Simulation summary

When a neutral Sb vacancy (next to 3 Al and 1 Ga) in Ga5Al2As5Sb2 (Cm) (42-atom cell) is calculated with MS-PBEl (remark: doubtful: the moment doesn't fit the electron count, so bands are partly filled on this k-mesh), the total spin magnetic moment of the cell is 0.743 Bohr magnetons and the largest local spin magnetic moment μ_spin is 0.051 Bohr magnetons. When Moᵢ (q = 0) in MoW₃S₂Se₆ (No. 187) (calculated in a cell of 36 atoms) is calculated with TASK (remark: doubtful: the moment doesn't fit the electron count, so bands are partly filled on this k-mesh), the total spin magnetic moment of the cell is 1.46 Bohr magnetons and the largest local spin magnetic moment μ_spin is 0.717 Bohr magnetons.